Computed values

## Cu$_{2}$ScAlO$_{4}$ (P$\bar{3}$m1)
GGA-PBE results
Hill shear modulus: 55.93 GPa
Hill-averaged Young's modulus: 148.9 GPa
second-order elastic constant C$_{11}$: 216.1 GPa
second-order elastic constant C$_{12}$: 75.03 GPa
second-order elastic constant C$_{13}$: 94.79 GPa

## Zr$_{3}$CN$_{2}$ (I4/mmm)
MACE-MPA-0 (machine-learned potential) results
Hill shear modulus: 166.4 GPa
Hill-averaged Young's modulus: 409.4 GPa
second-order elastic constant C$_{11}$: 466.5 GPa
second-order elastic constant C$_{12}$: 168.0 GPa
second-order elastic constant C$_{13}$: 118.9 GPa
second-order elastic constant C$_{33}$: 529.8 GPa

## Cu$_{2}$GaAlO$_{4}$ (P$\bar{3}$m1)
SevenNet-l3i5 (machine-learned potential) results
Hill shear modulus: 64.07 GPa
Hill-averaged Young's modulus: 170.1 GPa
second-order elastic constant C$_{11}$: 239.1 GPa
second-order elastic constant C$_{12}$: 80.39 GPa
second-order elastic constant C$_{13}$: 106.0 GPa
second-order elastic constant C$_{33}$: 508.7 GPa

## NaLi$_{5}$Sb$_{2}$ (P3m1)
GGA-PBEsol results
Hill shear modulus: 20.87 GPa
Hill-averaged Young's modulus: 50.05 GPa
second-order elastic constant C$_{11}$: 67.10 GPa
second-order elastic constant C$_{12}$: 15.34 GPa
second-order elastic constant C$_{13}$: 6.86 GPa

## Ir$_{2}$Sb (Fm$\bar{3}$m)
MACE-MPA-0 (machine-learned potential) results
Hill shear modulus: 55.16 GPa
Hill-averaged Young's modulus: 150.2 GPa
second-order elastic constant C$_{11}$: 238.6 GPa
second-order elastic constant C$_{12}$: 152.0 GPa
second-order elastic constant C$_{44}$: 64.83 GPa
Poisson's ratio (Hill): 0.362

## ZrGeCSi (P3m1)
PET-OMAD-S (machine-learned potential) results
Hill shear modulus: 39.34 GPa
Hill-averaged Young's modulus: 104.1 GPa
second-order elastic constant C$_{11}$: 179.7 GPa
second-order elastic constant C$_{12}$: 113.2 GPa
second-order elastic constant C$_{13}$: 37.14 GPa
second-order elastic constant C$_{33}$: 163.9 GPa

## BaSrZr$_{2}$O$_{6}$ (Fm$\bar{3}$m)
MACE-MPA-0+D3(BJ) (machine-learned potential) results
Hill shear modulus: 90.05 GPa
Hill-averaged Young's modulus: 227.3 GPa
second-order elastic constant C$_{11}$: 316.0 GPa
second-order elastic constant C$_{12}$: 80.65 GPa
second-order elastic constant C$_{44}$: 75.20 GPa
Poisson's ratio (Hill): 0.262

## Hf$_{2}$TiNb$_{2}$N$_{5}$ (R3m)
PET-OMat-S (machine-learned potential) results
Hill shear modulus: 120.5 GPa
Hill-averaged Young's modulus: 313.5 GPa
second-order elastic constant C$_{11}$: 405.2 GPa
second-order elastic constant C$_{12}$: 166.2 GPa
second-order elastic constant C$_{13}$: 210.8 GPa
second-order elastic constant C$_{33}$: 370.7 GPa